compound & space group & theory & result \\
\hline
Pd₂ZrSn & P6₃/mmc & r²SCAN & mean imaginary dielectric constant ε₂ due to interband transitions at wavelengths of 800 to 2500 nm 22 \\
YScPt₄In₂ & P6̄m2 & r²SCAN & V_zz(Y) -4.22 ×10²¹ V/m²; asymmetry parameter η of the Y EFG tensor 0.00; V_zz(Sc) -2.23 ×10²¹ V/m²; asymmetry parameter η of the Sc EFG tensor 0.00; modulus of the scandium nuclear quadrupole coupling e²Qq/h 11.9 MHz; Sc NQR frequency ν_NQR (highest line) 2.54 MHz \\
RbUPuO6 & C2/m & r²SCAN & magnetic moment on the plutonium atom 2.74 μB \\
Ag₄Zn₅Ga & P4/mmm & r²SCAN & atomic volume 16 A^3/atom \\
Fe₂Rh₃Ir₃ & Pmmm & r²SCAN & incompressibility 275 GPa \\
RbPd2Te3 & R-3m & r2SCAN+rVV10 & atomic volume 30 A^3/atom \\
Zr₃Ni₈Al & R3m & r²SCAN & Drude plasma frequency 2.65 eV; root-mean-square Fermi velocity 2.26 ×10⁵ m/s; interconnect figure of merit ρλ 16.9 ×10⁻¹⁶ Ω m²; lowest Drude plasma frequency 2.61 eV; ω_p,max 2.73 eV; ρλ product along the best axis 16.0 ×10⁻¹⁶ Ω m² \\
Sn₃Se₂S & P3̄m1 & r2SCAN+rVV10 & minimum Sn–S interatomic distance 2.91 angstrom; minimum Sn–Se interatomic distance 2.98 angstrom \\
TiNbFe4 & F-43m & r²SCAN & ⟨q_Bader⟩(Ti) 1.33 e; ⟨q_Bader⟩(Nb) 0.82 e; ⟨q_Bader⟩(Fe) -0.54 e \\
Ca₂Ir₃PdSi₄ & P4̄m2 & r²SCAN & Drude plasma frequency 3.99 eV; root-mean-square Fermi velocity 4.19 ×10⁵ m/s; interconnect figure of merit ρλ 14.2 ×10⁻¹⁶ Ω m²; lowest Drude plasma frequency 2.44 eV; ω_p,max 4.57 eV; ρλ product along the best axis 11.3 ×10⁻¹⁶ Ω m² \\
Ti4In2C & I41/amd & r²SCAN & Ti 3d PDOS per atom integrated over occupied states 2.9; band center ε_3d − E_F of occupied Ti states -1.89 eV; In 5s PDOS per atom integrated over occupied states 1.2; band center ε_5s − E_F of occupied In states -6.40 eV; In 5p PDOS per atom integrated over occupied states 2.6; band center ε_5p − E_F of occupied In states -2.77 eV \\
HfZrON₂ & I4mm & r²SCAN & ab-plane effective electron mass 0.26 m0 \\
Ba₂Sr₆Pt & Fm3̄m & r²SCAN & μ_0M_s 0.010 T; spin polarisation P(E_F) 6 % \\
C₂N₃S₃ & P2₁/c & r2SCAN+rVV10 shifted to the HSE06 gap & n_∞ 2.36; high-frequency dielectric constant 5.56; Δn(λ → ∞) 0.537; birefringence (λ = 589 nm) 2.761; direct absorption onset at α = 1 μm⁻¹ 1.59 eV; theoretical energy difference ΔE (absorption onset minus band gap) 0.03 eV \\
hcp thulium & P6₃/mmc & r²SCAN & real part of the dielectric function at 633 nm 2.4; imaginary permittivity ε″ at 633 nm 18 \\
mercuric peroxide & C2/m & r2SCAN+rVV10 & formation energy from the elements 0.0 eV atom⁻¹ \\
Sr₄MgAg₃ & Pmm2 & r²SCAN & ⟨q_Bader⟩(Sr) 1.24 e; ⟨q_Bader⟩(Mg) -0.27 e; ⟨q_Bader⟩(Ag) -1.56 e \\
Cs₂La₂Te₃S & P3m1 & r2SCAN+rVV10 shifted to the HSE06 gap & ordinary-ray index of refraction at a wavelength of 589 nm 2.68; c-axis refractive index at 589 nm 2.51 \\
FeNb₄S₈ & C2/m & r2SCAN+rVV10 & minimum Fe–S interatomic distance 2.40 angstrom; minimum Nb–S interatomic distance 2.44 angstrom \\
BaRhSn₃ & I4mm & r²SCAN & Drude plasma frequency 3.64 eV; root-mean-square Fermi velocity 6.03 ×10⁵ m/s; interconnect figure of merit ρλ 23.8 ×10⁻¹⁶ Ω m²; lowest Drude plasma frequency 3.40 eV; ω_p,max 4.06 eV; ρλ product along the best axis 19.1 ×10⁻¹⁶ Ω m² \\
Bi₄MgO₈ & P1̄ & r²SCAN & elastic modulus c44 36.2 GPa; elastic modulus c55 39.6 GPa; elastic modulus c66 56.2 GPa; elastic modulus c14 -11.6 GPa; elastic modulus c15 16.5 GPa; elastic modulus c16 -20.4 GPa \\
NiGaS₂ & R3m & r²SCAN & small-sphere absorption in water over the 400–700 nm range 14 μm²/μm³; small-sphere absorption in water over the 700–1350 nm range 15 μm²/μm³ \\
Sr₂NiO₃F & I4mm & r2SCAN+U & V_zz(F) -0.65 ×10²¹ V/m²; asymmetry parameter η of the F EFG tensor 0.00 \\
Ba₂PuTaO₆ & Fm3̄m & r²SCAN & atomic volume 16 A^3/atom \\
TbFeGe₂ & P2₁/m & r²SCAN & formation energy from the elements -0.5 eV atom⁻¹ \\
Rb2CdBr3Cl & Immm & r2SCAN+rVV10 & Rb 4p PDOS per atom integrated over occupied states 6.0; barycentre of the filled part of the Rb 4p band referenced to the valence band edge E_v -9.09 eV; Cd 4d PDOS per atom integrated over occupied states 10; barycentre of the filled part of the Cd 4d band referenced to the valence band edge E_v -6.93 eV; Br 4p PDOS per atom integrated over occupied states 5.7; barycentre of the filled part of the Br 4p band referenced to the valence band edge E_v -0.86 eV \\
C₁₂H₁₁CuIN₃O & P1̄ & r2SCAN+rVV10 & shear elastic modulus 4.6 GPa; modulus of elasticity 12.4 GPa; Poisson's ratio σ 0.33; density 2.17 g/cc; bulk modulus under hydrostatic loading 10.0 GPa; A_U 3.7 \\
ZrTiFe₂ & P4/mmm & r²SCAN & bulk resistivity times mean free path along the axis where the product is largest 9.08 ×10⁻¹⁶ Ω m²; spin polarization of the current 23 % \\
La₈RhZn₂ & C2/m & r²SCAN & R(450 nm) 61 %; R(550 nm) 65 %; R(633 nm) 66 %; R(650 nm) 66 % \\
K₂UZr₂Te₆ & C2/m & r2SCAN+rVV10 & DOS at the Fermi level 0.34 per eV per atom \\
CoNi₂Zn & Cmmm & r²SCAN & Drude plasma frequency 5.88 eV; root-mean-square Fermi velocity 4.76 ×10⁵ m/s; interconnect figure of merit ρλ 8.19 ×10⁻¹⁶ Ω m²; lowest Drude plasma frequency 5.14 eV; ω_p,max 6.40 eV; ρλ product along the best axis 6.57 ×10⁻¹⁶ Ω m² \\
C₂₀H₂₈CuNa₂O₂₆ & C2/m & r2SCAN+rVV10 & spacing between the uppermost valence band and the next one of like spin 1.13 eV; depth of the opposite-spin valence-band top below the VBM 0.70 eV \\